Simulation summary

According to LDA (VWN), CoPd3Ge2Si2 in Pm has a DOS near EF (about ±0.2 eV) of 0.303 states/eV per atom.